Simulation summary

formula & case & functional & remark & result \\
\hline
hydroxylated monoclinic HfO2(-111), with 2.3 terminal OH, 2.3 bridging OH and 2.3 H2O per nm² & C atom (in C2H6In; bonded to 3 H and In; one of 2 alike) of the adsorbed product of the step O-H* + InMe3 → O-InMe2* + CH4, coverage 0.76 per nm² & r²SCAN on r²SCAN+rVV10 geometries & the product may have lower forms & ground-state partial charge on C from Bader analysis -0.35 e; q$_{Bader}$(C) with the core hole (hole charge included) -1.18 e; adsorbate Bader electron gain in the core-hole state (overstates charge transfer) 0.13; peak-to-peak variation of the initial-state carbon 1s shift among like atoms 0.16 eV \\
Ru(0001)-(1×1)-H with H in all fcc hollows & C atom (bonded to 2 H, C and Si) of intact adsorbed (3-aminopropyl)triethoxysilane, coverage 0.63 per nm² & r²SCAN on r²SCAN+rVV10 geometries & at best metastable, as a reacted form is lower; the hole is probably overscreened in this small cell & q$_{Bader}$(C) with the core hole (hole charge included) -1.36 e; adsorbate Bader electron gain in the core-hole state (overstates charge transfer) 0.24 \\
α-cristobalite SiO$_{2}$(101) with 4.9 Q³ silanols/nm² & C atom (in C5CrO5; bonded to O and Cr; C-O 1.15 Å, C-Cr 1.89 Å; one of 4 alike) of the adsorbed product of the step Cr(CO)6 → Cr(CO)5* + CO, coverage 0.61 per nm² & r²SCAN on r²SCAN+rVV10 geometries & the product may have lower forms & ground-state partial charge on C from Bader analysis 0.91 e; peak-to-peak variation of the initial-state carbon 1s shift among like atoms 0.07 eV \\
hydroxylated α-Al2O3(1-102), with 4.1 terminal OH and 4.1 bridging OH per nm² & C atom (in CH3; bonded to 3 H, and to Al of the surface) of reacted AlMe3 (split into C2H6Al (on Al and O) and CH3 (on Al)), coverage 0.82 per nm² & r²SCAN on r²SCAN+rVV10 geometries & other products may be lower & ground-state partial charge on C from Bader analysis -0.62 e; q$_{Bader}$(C) with the core hole (hole charge included) -1.35 e; adsorbate Bader electron gain in the core-hole state (overstates charge transfer) 0.19 \\
hydroxylated m-ZrO$_{2}$(-111) at a bridging OH coverage of 4.5 nm⁻² & C atom (bonded to 2 H, N and C) of intact adsorbed BuNH2, coverage 0.75 per nm² & r²SCAN on r²SCAN+rVV10 geometries & a bond of the surface opens & ground-state partial charge on C from Bader analysis 0.40 e; q$_{Bader}$(C) with the core hole (hole charge included) -0.75 e; adsorbate Bader electron gain in the core-hole state (overstates charge transfer) 0.13 \\
hydroxylated bixbyite Y$_{2}$O$_{3}$(111) substrate with 3.1 × 10¹⁴ bridging OH groups/cm² & C atom (in C2H5Zn; bonded to 2 H, C and Zn) of the adsorbed product of the step O-H* + ZnEt2 → O-ZnEt* + C2H6, coverage 0.52 per nm² & r²SCAN on r²SCAN+rVV10 geometries & the product may have lower forms & ground-state partial charge on C from Bader analysis -0.26 e; q$_{Bader}$(C) with the core hole (hole charge included) -1.11 e; adsorbate Bader electron gain in the core-hole state (overstates charge transfer) 0.21 \\
clean AlN(10-10) & C atom (bonded to 3 H and N; one of 2 alike) of intact adsorbed SiH3(NMe2), coverage 1.08 per nm² & r²SCAN on r²SCAN+rVV10 geometries & at best metastable, as a reacted form is lower & ground-state partial charge on C from Bader analysis 0.26 e; q$_{Bader}$(C) with the core hole (hole charge included) -0.80 e; adsorbate Bader electron gain in the core-hole state (overstates charge transfer) 0.15 \\
hydroxylated wurtzite ZnO(0001), with 5.6 bridging OH per nm² & C atom (in C4H10Al; bonded to 3 H and C; 4.0 Å above the adsorbate-free surface's top heavy atom) of reacted AlEt3 (split into C4H10Al (on O) and C2H5 (on Zn)), coverage 0.92 per nm² & r²SCAN on r²SCAN+rVV10 geometries & the slab has an unscreened polarization field; other products may be lower & ground-state partial charge on C from Bader analysis 0.00 e; q$_{Bader}$(C) with the core hole (hole charge included) -1.09 e; adsorbate Bader electron gain in the core-hole state (overstates charge transfer) 0.17 \\